DFT results

Heusler Ni2MnSb in Fm-3m by GGA-PBEsol -> density 9.20 g/cm³, energy above competing phases 122 meV/atom, states at Fermi level 0.54 per eV per atom
ErRhIn in #189 by r²SCAN -> density 10.35 g/cm³, energy above competing phases 7 meV/atom, states at Fermi level 0.57 per eV per atom
Ba4HgO in #63 by rev-vdW-DF2 -> density 4.85 g/cm³, energy above competing phases 49 meV/atom, states at Fermi level 0.78 per eV per atom
Y3Rh4Hg in #166 by GGA-PBEsol -> density 9.94 g/cm³, energy above competing phases 45 meV/atom, states at Fermi level 0.31 per eV per atom